First-principles data

crystal; space group; functional; result
Ni3PdSi4; P21/m; r²SCAN; "interband ε2 at 0.5 eV 31; interband ε2 at 0.75 eV 19; interband ε2 at 1 eV 14; interband ε2 at 1.25 eV 13; interband ε2 at 1.5 eV 15; interband ε2 at 2 eV 19"
Ce3UO8; R-3m; r2SCAN+U; "interband ε2 at 3 eV 3.4; interband ε2 at 5 eV 3.9"
Sr3ScTi2O9; P-3m1; r²SCAN; "interband ε2 at 3 eV 0.08; interband ε2 at 5 eV 5.3"
CaMgGa2; P4/mmm; r²SCAN; "interband ε2 at 0.5 eV 60; interband ε2 at 0.75 eV 52; interband ε2 at 1 eV 35; interband ε2 at 1.25 eV 26; interband ε2 at 1.5 eV 23; interband ε2 at 2 eV 10"
Ca2Zn3AlGe4; P-4m2; r²SCAN; "interband ε2 at 0.5 eV 20; interband ε2 at 0.75 eV 14; interband ε2 at 1 eV 11; interband ε2 at 1.25 eV 11; interband ε2 at 1.5 eV 11; interband ε2 at 2 eV 21"
BaTiPt; P4/nmm; r²SCAN; "interband ε2 at 3 eV 8.3; interband ε2 at 5 eV 7.5"
Sr3Ga4Al2; P-6m2; r²SCAN; "interband ε2 at 0.5 eV 19; interband ε2 at 0.75 eV 20; interband ε2 at 1 eV 15; interband ε2 at 1.25 eV 12; interband ε2 at 1.5 eV 20; interband ε2 at 2 eV 12"
Sc5Ni6Al; Immm; r²SCAN; "interband ε2 at 3 eV 13; interband ε2 at 5 eV 12"
Hf2PdCu; P4/mmm; r²SCAN; "interband ε2 at 0.5 eV 78; interband ε2 at 0.75 eV 75; interband ε2 at 1 eV 43; interband ε2 at 1.25 eV 25; interband ε2 at 1.5 eV 20; interband ε2 at 2 eV 11"
SrPdZn2; R-3m; r²SCAN; "interband ε2 at 3 eV 5.8; interband ε2 at 5 eV 3.6"
La3Ag4Zn4; Immm; r²SCAN; "interband ε2 at 0.5 eV 105; interband ε2 at 0.75 eV 70; interband ε2 at 1 eV 39; interband ε2 at 1.25 eV 24; interband ε2 at 1.5 eV 16; interband ε2 at 2 eV 11"
Ca2Pd5Zn12; R-3m; r²SCAN; "interband ε2 at 3 eV 6.8; interband ε2 at 5 eV 5.2"
Ni4Ge3Te; Pmm2; r²SCAN; "interband ε2 at 0.5 eV 82; interband ε2 at 0.75 eV 42; interband ε2 at 1 eV 29; interband ε2 at 1.25 eV 25; interband ε2 at 1.5 eV 20; interband ε2 at 2 eV 16"
LaPd2PtGe; I4mm; r²SCAN; "interband ε2 at 3 eV 14; interband ε2 at 5 eV 6.6"
MgGa12Al6; R-3; r²SCAN; "interband ε2 at 3 eV 4.8; interband ε2 at 5 eV 0.98"
Pd6ZnSb; P4/mmm; r²SCAN; "interband ε2 at 3 eV 12; interband ε2 at 5 eV 5.5"
Sc3Ni2Al; P4/mmm; r²SCAN; "interband ε2 at 0.5 eV 46; interband ε2 at 0.75 eV 24; interband ε2 at 1 eV 17; interband ε2 at 1.25 eV 14; interband ε2 at 1.5 eV 13; interband ε2 at 2 eV 12"
TiVGeC; P-3m1; r²SCAN; "interband ε2 at 0.5 eV 51; interband ε2 at 0.75 eV 43; interband ε2 at 1 eV 39; interband ε2 at 1.25 eV 26; interband ε2 at 1.5 eV 24; interband ε2 at 2 eV 17"
Sc2CoZn; Fm-3m; r²SCAN; "interband ε2 at 3 eV 11; interband ε2 at 5 eV 7.0"
La3InTe2; Immm; r2SCAN+rVV10; "interband ε2 at 3 eV 5.4; interband ε2 at 5 eV 7.3"
TiNb2Zn6; P6/mmm; r²SCAN; "interband ε2 at 0.5 eV 44; interband ε2 at 0.75 eV 35; interband ε2 at 1 eV 28; interband ε2 at 1.25 eV 27; interband ε2 at 1.5 eV 27; interband ε2 at 2 eV 21"
HfCoSi; P4/nmm; r²SCAN; "interband ε2 at 3 eV 8.8; interband ε2 at 5 eV 8.2"
SrC8; P6/mmm; r²SCAN; "interband ε2 at 3 eV 0.98; interband ε2 at 5 eV 2.1"
La3Zn2Ga4; C2/m; r²SCAN; "interband ε2 at 3 eV 11; interband ε2 at 5 eV 10"
NiRhZn6; Fmmm; r²SCAN; "interband ε2 at 3 eV 12; interband ε2 at 5 eV 8.9"
TaNbSe4; P-6m2; r2SCAN+rVV10; "interband ε2 at 3 eV 7.9; interband ε2 at 5 eV 11"
Pu2TcAu; P4/mmm; r²SCAN; "interband ε2 at 0.5 eV 79; interband ε2 at 0.75 eV 60; interband ε2 at 1 eV 43; interband ε2 at 1.25 eV 40; interband ε2 at 1.5 eV 35; interband ε2 at 2 eV 27"
Y2CoSi3; P6/mmm; r²SCAN; "interband ε2 at 3 eV 14; interband ε2 at 5 eV 11"
Ta2Pd9Al; P4/mmm; r²SCAN; "interband ε2 at 3 eV 22; interband ε2 at 5 eV 7.4"
YbIrSn; P-62m; r²SCAN; "interband ε2 at 0.5 eV 99; interband ε2 at 0.75 eV 64; interband ε2 at 1 eV 32; interband ε2 at 1.25 eV 36; interband ε2 at 1.5 eV 25; interband ε2 at 2 eV 18"
Sr5Ca2Sn3N2; Cmmm; r²SCAN; "interband ε2 at 0.5 eV 8.5; interband ε2 at 0.75 eV 3.6; interband ε2 at 1 eV 4.9; interband ε2 at 1.25 eV 10; interband ε2 at 1.5 eV 13; interband ε2 at 2 eV 11"
Sr2CaMg9; R-3m; r²SCAN; "interband ε2 at 3 eV 4.8; interband ε2 at 5 eV 1.6"